HSE06+D3(BJ) run on Se vacancy with added 2 F near the interface of amorphous HfO2 on monolayer WSe2, at a depth of 1.6 Å in single-layer WSe2 from interface 1 (remark: one site in one model; this method missed its lab check) finished: ε(0/-1) − E_VBM (monolayer WSe2) = 0.99 eV, ε(-1/-2) − E_VBM (monolayer WSe2) = 1.58 eV